Computed values

* amorphous ZrO2 on amorphous SiO2, interstitial H (charge +1; 0.9 Å into the amorphous ZrO2 from the interface; nearest its centre are H at 0.0 Å, O at 1.0 Å and O at 2.5 Å) in a stack: PBEsol on HSE06 geometries (remark: atoms' shifts narrowly missed their lab check; one small model of the interface; includes a wider rearrangement of the stack) initial-state Zr 3d binding-energy shift caused by the defect (one atom 3.1 Å from the defect's centre) 0.05 eV, initial-state O 1s binding-energy shift caused by the defect (mean over 2 atoms 3.2 Å from the defect's centre, the lower in value of 2 sorts there) 0.14 eV, initial-state O 1s binding-energy shift caused by the defect (mean over 2 atoms 3.2 Å from the defect's centre, the higher in value of 2 sorts there) 0.21 eV, initial-state Si 2p binding-energy shift caused by the defect (one atom 3.2 Å from the defect's centre) 0.15 eV, initial-state O 1s binding-energy shift caused by the defect (one atom 3.5 Å from the defect's centre) 0.24 eV, initial-state O 1s binding-energy shift caused by the defect (one atom 3.6 Å from the defect's centre) 0.06 eV
* ordered Hf0.5Zr0.5O2 in Cmmm, No. 65, Li on the Zr site (LiZr): r2SCAN meta-GGA distance from the Li atom to its nearest neighbour, O (charge +2) 1.82 Å, displacement of the Li atom from the lattice site (charge +2) 1.29 Å, distance from the Li atom to its nearest neighbour, O (charge +1) 1.85 Å, displacement of the Li atom from the lattice site (charge +1) 1.03 Å, distance from the Li atom to its nearest neighbour, O (charge -2) 2.03 Å, displacement of the Li atom from the lattice site (charge -2) 0.12 Å
* amorphous indium gallium zinc oxide with an atomic ratio of In:Ga:Zn = 2:3:1, Ga atom (bonded to 4 O; to 5 O without the defect; 2.97 Å from the defect) at an O vacancy (charge 0; the missing O was bonded to 2 Ga and 1 Zn; nearest metals Ga at 1.5 Å, Zn at 1.8 Å, In at 2.5 Å, Ga at 3.0 Å and Zn at 3.2 Å): r2SCAN meta-GGA (remark: such values missed their lab check; a learned potential made the glass) quadrupole coupling C_Q of ⁷¹Ga 20.0 MHz, field-gradient asymmetry η 0.70
* α-cristobalite SiO2(101) surface with 4.9 single silanol groups/nm², reaction O-H* + SiI4 → O-SiI3* + HI (first ligand exchange), 1.63 nm² cell: transition-state theory on HSE06-D3(BJ)//r²SCAN+rVV10 (remark: r2SCAN+rVV10 missed its lab check on barriers) log10 of the rate constant of crossing the barrier in s⁻¹ (from the adsorbed state, 300 °C) 2.3, log10 of the rate constant of crossing the barrier in s⁻¹ (from the adsorbed state, 400 °C) 3.7
* β-gallium sesquioxide in C2/m, No. 12, complex of Ge on the Ga site and Be on the Ga site (GeGa–BeGa), charge +1, spin 1/2, on the Ga site with 4 O at a mean 1.84 Å and the Ga site with 4 O at a mean 1.84 Å, about C1 symmetry, nucleus: O with 1 Be at 1.90 Å and 2 Ga at 2.09 to 2.12 Å, with the most spin: HSE06 hybrid DFT isotropic ¹⁷O hyperfine coupling a -52.9 MHz, axial ¹⁷O hyperfine coupling b (A∥ = a + 2b) -133 MHz, quadrupole coupling eQVzz/h of ¹⁷O -14.2 MHz, field-gradient asymmetry η 0.09, net spin on the atom (in its Voronoi cell) 0.916 electrons, net s spin on the atom (in its PAW sphere) 0.013 electrons
* gaseous TeMe(vinyl), name: methyl(vinyl)tellurium: binary-encounter-Bethe (BEB) theory on G0W0 levels//ωB97X-D3(BJ) (remark: not checked against measurements) electron energy at the peak of the ionization cross section 62 eV
* Sn on Ga's site near the interface of amorphous Al2O3 on amorphous InGa3Zn2O8, 2.2 Å into the amorphous InGa3Zn2O8 from interface 1, at a site bonded to 4 O, Fermi level at the VBM of amorphous InGa3Zn2O8, against grey Sn and α-Ga: r2SCAN meta-GGA (remark: one site in one model; not checked against measurements) formation energy (charge +1) -0.66 eV
* Ga atom at the [1-210]-axis symmetric tilt grain boundary on the (10-12) plane of hcp Ru, substituting for Ru 1.3 Å from the boundary plane, one solute atom per 0.69 nm²: r2SCAN meta-GGA (remark: this method missed its lab check) segregation energy from a substitutional site in bulk Ru (negative if bound) -0.26 eV
* gaseous CoCp(C2Me2)(CO)⁺, doublet, cation of: (2-butyne)(carbonyl)(cyclopentadienyl)cobalt: r²SCAN-D4//ωB97X-D3(BJ) electronic energy of the quartet relative to the doublet 1.07 eV
* hydroxyl-covered monoclinic HfO2(-111) with OH densities of 2.3 nm⁻² (terminal) and 2.3 nm⁻² (bridging), surface O atom (bonded to 2 Hf, and to Sn of the adsorbate; accepting an H bond from O; 0.6 Å below the adsorbate-free surface's top heavy atom) beside intact adsorbed SnCl4, coverage 0.76 per nm²: r²SCAN ΔSCF on r²SCAN+rVV10 geometries (remark: its lab check passed, but had no case like this; a bond of the surface opens) core-level O 1s binding energy (from the vacuum level of the adsorbate-free surface, calibrated to one measured line) 535.90 eV, core-level O 1s binding-energy shift (relative to the substrate's own line) 0.70 eV, initial-state part of the O 1s shift (relative to the substrate's own line) 0.69 eV, final-state (screening) part of the O 1s shift (relative to the substrate's own line) 0.01 eV
* Si2H6* on Ni/Si-terminated NiSi(111) bearing 1.3 pre-adsorbed N,N′-diisopropylacetamidinate (iPr-amd) ligands per nm², 1.54 nm² cell, iPr-amd: N,N'-diisopropylacetamidinate: RPBE//rev-vdW-DF2 (remark: the same calculation in rev-vdW-DF2 missed its lab check on clean surfaces; an adsorbed state may be short-lived) adsorption energy (negative if bound) 0.25 eV
* β-ZrF4(100) plus one ZrF4 formula unit, reaction Zr* + 4 F* + 2 CH3CN(g) → ZrF4(CH3CN)2(g) at the added Zr atom (originally bonded to 6 F), 1.54 nm² cell: r²SCAN+rVV10 (remark: not checked against measurements) overall reaction energy per atom removed 0.73 eV